Compound; Symmetry; Case; Theory; Formation enthalpy [eV]
Ba2GaTe4; No. 11; neutral H interstitial, 28-atom supercell, elemental reference states; PET-OMAD-S (machine-learned potential); 0.48
SrLaPt2P2; No. 164; neutral La vacancy defect, 24-atom supercell, elemental reference states; PBEsol; 5.49